DFT results

Within HSE06 on r²SCAN geometries, an In atom (bonded to 6 O at 2.05 to 2.42 Å) in amorphous indium zinc oxide with an atomic In:Zn ratio of 1:1 (quenched structure 4, no defects) (remark: such values missed their lab check, which had only other elements; a learned potential made the glass) is found to have a nuclear quadrupole interaction constant C_Q(¹¹⁵In) of -207 MHz.

Within r2SCAN meta-GGA, an In atom (bonded to 5 O; 3.44 Å from the defect) at an O vacancy holding two H (charge 0; as two H on metals; the missing O was bonded to 3 In and 1 Zn; nearest metals Zn at 1.9 Å, In at 2.2 Å, In at 2.2 Å, In at 2.3 Å and Ga at 3.1 Å) in amorphous InGaZnO4 quenched at 3 K/ps (remark: such values missed their lab check, which had only other elements; a learned potential made the glass) is found to have a nuclear quadrupole interaction constant C_Q(¹¹⁵In) of 135 MHz and an asymmetry parameter η of the electric field gradient tensor of 0.36.

An In atom (bonded to 5 O; 3.54 Å from the defect) at an O vacancy holding two H (charge +2; as one H on metal and a hydroxyl; the missing O was bonded to 3 In; nearest metals In at 1.8 Å, In at 2.5 Å, In at 2.7 Å, Zn at 3.3 Å and In at 3.5 Å) in amorphous In-Ga-Zn oxide (In:Ga:Zn = 3:1:1) was studied in r2SCAN meta-GGA (remark: such values missed their lab check, which had only other elements; a learned potential made the glass), where its nuclear quadrupole interaction constant C_Q(¹¹⁵In) equals -257 MHz and its asymmetry parameter η of the electric field gradient tensor equals 0.87.

Within LAK on r²SCAN geometries, an In atom (bonded to 6 O at 2.10 to 2.34 Å) in amorphous mixed oxide of indium, gallium and zinc in the atomic proportions 2:1:1 (quenched structure 2, no defects) (remark: such values missed their lab check, which had only other elements; a learned potential made the glass) is found to have a nuclear quadrupole interaction constant C_Q(¹¹⁵In) of -100 MHz.

An In atom (bonded to 6 O; to 5 O without the defect; 3.69 Å from the defect) at interstitial H (charge +1; as a hydroxyl; nearest metals In at 2.6 Å, In at 2.6 Å, In at 2.7 Å, In at 3.2 Å and In at 3.5 Å) in amorphous mixed oxide of indium, gallium and zinc in the atomic proportions 4:1:1 was studied in HSE06 on r²SCAN geometries (remark: such values missed their lab check, which had only other elements; a learned potential made the glass; the structure isn't a minimum in HSE06), where its nuclear quadrupole interaction constant C_Q(¹¹⁵In) equals -251 MHz.

An In atom (bonded to 5 O; 3.25 Å from the defect) at interstitial H (charge -1; as a hydroxyl; nearest metals Ga at 2.3 Å, In at 2.7 Å, Ga at 2.9 Å, In at 2.9 Å and Ga at 2.9 Å) in amorphous In-Ga-Zn oxide (In:Ga:Zn = 2:2:1) was studied in HSE06 on r²SCAN geometries (remark: such values missed their lab check, which had only other elements; a learned potential made the glass; metals trap two of the electrons, and in HSE06 such forms are almost never as stable as charge +1; the sign means little, as η is near 1), where its nuclear quadrupole interaction constant C_Q(¹¹⁵In) equals 153 MHz.

An In atom (bonded to 6 O at 2.10 to 2.29 Å) in amorphous In2O3 (quenched structure 1, no defects) was studied in HSE06 on r²SCAN geometries (remark: such values missed their lab check, which had only other elements; a learned potential made the glass; the sign means little, as η is near 1), where its nuclear quadrupole interaction constant C_Q(¹¹⁵In) equals 182 MHz.

Within LAK on r²SCAN geometries, an In atom (neighbours O at 2.06, 2.12, 2.21, 2.24, 2.24 and 2.63 Å; nearest metal In at 3.23 Å; 2.68 Å from the defect) at interstitial H (charge +1; as a hydroxyl; nearest metals In at 2.7 Å, In at 2.7 Å, In at 2.8 Å, In at 2.8 Å and In at 2.9 Å) in amorphous mixed oxide of indium, gallium and zinc in the atomic proportions 10:1:1 (remark: such values missed their lab check, which had only other elements; a learned potential made the glass) is found to have a nuclear quadrupole interaction constant C_Q(¹¹⁵In) of -217 MHz and an asymmetry parameter η of the electric field gradient tensor of 0.68.

An In atom (bonded to 5 O at 2.01 to 2.27 Å) in amorphous indium zinc oxide with an atomic In:Zn ratio of 1:2 (quenched structure 2, no defects) was studied in LAK on r²SCAN geometries (remark: such values missed their lab check, which had only other elements; a learned potential made the glass), where its nuclear quadrupole interaction constant C_Q(¹¹⁵In) equals -204 MHz.

An In atom (bonded to 6 O; 2.57 Å from the defect) at an O vacancy holding two H (charge +2; as one H on metal and a hydroxyl; the missing O was bonded to 3 In; nearest metals In at 2.1 Å, In at 2.1 Å, In at 2.3 Å, In at 3.4 Å and In at 3.6 Å) in amorphous indium zinc oxide with an atomic In:Zn ratio of 5:1 was studied in r2SCAN meta-GGA (remark: such values missed their lab check, which had only other elements; a learned potential made the glass; includes a lasting rearrangement of the glass; the sign means little, as η is near 1), where its nuclear quadrupole interaction constant C_Q(¹¹⁵In) equals 168 MHz and its asymmetry parameter η of the electric field gradient tensor equals 1.

Within HSE06 on r²SCAN geometries, an In atom (bonded to 6 O; 4.00 Å from the defect) at an O vacancy holding one H (charge -1; as H on metal; the missing O was bonded to 1 In and 2 Ga; nearest metals In at 1.6 Å, Ga at 1.7 Å, Ga at 2.0 Å, Zn at 3.4 Å and In at 3.8 Å) in amorphous In-Ga-Zn oxide (In:Ga:Zn = 1:2:1) (remark: such values missed their lab check, which had only other elements; a learned potential made the glass; metals trap two of the electrons, and in HSE06 such forms are almost never as stable as charge +1; the sign means little, as η is near 1) is found to have a nuclear quadrupole interaction constant C_Q(¹¹⁵In) of 107 MHz.

An In atom (bonded to 5 O; 2.99 Å from the defect) at an O vacancy holding one H (charge -1; as H on metal; the missing O was bonded to 3 In and 1 Zn; nearest metals In at 1.7 Å, Zn at 2.0 Å, Zn at 2.2 Å, Zn at 2.7 Å and Zn at 3.0 Å) in amorphous indium zinc oxide with an atomic In:Zn ratio of 1:3 was studied in HSE06 on r²SCAN geometries (remark: such values missed their lab check, which had only other elements; a learned potential made the glass; it may ionize in a larger cell; metals trap two of the electrons, and in HSE06 such forms are almost never as stable as charge +1), where its nuclear quadrupole interaction constant C_Q(¹¹⁵In) equals 187 MHz.

An In atom (bonded to 5 O; 3.59 Å from the defect) at an O vacancy holding two H (charge 0; as two H on metals; the missing O was bonded to 3 In and 1 Zn; nearest metals In at 2.0 Å, In at 2.5 Å, Zn at 2.5 Å, In at 2.7 Å and In at 2.8 Å) in amorphous In-Ga-Zn oxide (In:Ga:Zn = 5:1:3) was studied in r2SCAN meta-GGA (remark: such values missed their lab check, which had only other elements; a learned potential made the glass; includes a lasting rearrangement of the glass), where its nuclear quadrupole interaction constant C_Q(¹¹⁵In) equals -74 MHz and its asymmetry parameter η of the electric field gradient tensor equals 0.79.

An In atom (bonded to 6 O; 2.92 Å from the defect) at interstitial H (charge +1; as a hydroxyl; nearest metals In at 2.6 Å, In at 2.7 Å, In at 2.8 Å, Ga at 2.8 Å and In at 2.9 Å) in amorphous In-Ga-Zn oxide (In:Ga:Zn = 3:1:2) was studied in HSE06 on r²SCAN geometries (remark: such values missed their lab check, which had only other elements; a learned potential made the glass), where its nuclear quadrupole interaction constant C_Q(¹¹⁵In) equals 242 MHz.

An In atom (with a share of the trapped electrons; neighbours O at 2.19, 2.22, 2.23 and 2.42 Å; nearest metal Zn at 2.85 Å; 3.47 Å from the defect) at an O vacancy holding one H (charge -1; as H on metal; the missing O was bonded to 1 In, 1 Ga and 2 Zn; nearest metals Zn at 2.0 Å, Ga at 2.0 Å, In at 2.1 Å, Zn at 2.3 Å and Zn at 3.4 Å) in amorphous In-Ga-Zn oxide (In:Ga:Zn = 1:1:2) was studied in HSE06 on r²SCAN geometries (remark: such values missed their lab check, which had only other elements; a learned potential made the glass; it may ionize in a larger cell; metals trap two of the electrons, and in HSE06 such forms are almost never as stable as charge +1), where its nuclear quadrupole interaction constant C_Q(¹¹⁵In) equals 404 MHz and its asymmetry parameter η of the electric field gradient tensor equals 0.58.

An In atom (bonded to 5 O; 3.63 Å from the defect) at an O vacancy holding two H (charge +2; as one H on metal and a hydroxyl; the missing O was bonded to 2 Ga and 1 Zn; nearest metals Ga at 1.7 Å, Zn at 1.9 Å, Ga at 2.5 Å, Ga at 3.1 Å and In at 3.5 Å) in amorphous In-Ga-Zn oxide (In:Ga:Zn = 1:3:2) was studied in HSE06 on r²SCAN geometries (remark: such values missed their lab check, which had only other elements; a learned potential made the glass), where its nuclear quadrupole interaction constant C_Q(¹¹⁵In) equals 248 MHz.